First-principles data

InSb (P42/mnm)
functional: WC
theoretical band gap: 0.00 eV
measured: InSb (zincblende, F-43m): band gap 0.17 eV (300 K)